In4As2NP (Cm) was studied in PET-MAD-S 1.6 (machine-learned potential), where its K_0 equals 69 GPa.

Cd3SrC4N8 (R-3m) was studied in DFT (r2SCAN) (remark: doubtful: two programs disagree under PBEsol), where its average lattice thermal conductivity at 300 K equals 3.495 W m⁻¹ K⁻¹, its c-axis κ_lat at 300 K equals 3.808 W m⁻¹ K⁻¹ and its direction-averaged lattice contribution to the thermal conductivity at 300 K with every element isotopically pure equals 3.507 W m⁻¹ K⁻¹.

Within DFT (PBEsol), Bi2Cd4O (I4/mmm) is found to have an average volume per atom of 23 A^3/atom.

Within PBEsol0+SOC, HgMg4Te5 (R3m) is found to have a calculated lowest direct bandgap of 1.865 eV.

Within MACE-MPA-0 (machine-learned potential), TaHfBa2O6 (P4/mmm) is found to have a lowest optical-branch frequency at the BZ center (negative for an imaginary mode) of 75.76 cm-1.

B2 CoAl (Pm-3m) (+4.5% shear strain between [001] and [110]) was studied in PET-OMat-S (machine-learned potential), where its strain energy per atom equals 10.25 meV atom⁻¹ and its shear stress σ_s equals 6.305 GPa.

Sr2CaAl (P4mm) was studied in DFT (PBEsol), where its K_0 equals 20 GPa.

Within DFT (PBEsol), PdTiTe4 (P-3m1) is found to have a transverse elastic wave velocity in the polycrystal of 1.839 km s⁻¹ and a Θ_D (elastic) of 207.8 K.